Simulation summary

crystal  case  method  remark  nitrogen-14 hyperfine interaction tensor eigenvalue closest to zero [MHz]  ¹⁴N HFC principal value A_ii (second largest in magnitude) [MHz]  A(¹⁴N) principal value (largest in magnitude) [MHz]  core spin-polarisation contribution to the ¹⁴N Fermi contact term [MHz]
aluminum nitride  Hf dopant on an Al site neighboring a Ti dopant on an Al site, charge -1, spin 3/2, about C1 symmetry, nucleus: N with 2 Al at 1.80 to 1.82 Å, 1 Hf at 2.02 Å and 1 Ti at 2.07 Å, 2.07 Å from the atom with the most spin  HSE  the ground state is unsure  -0.43  -0.70  -2.89  -0.64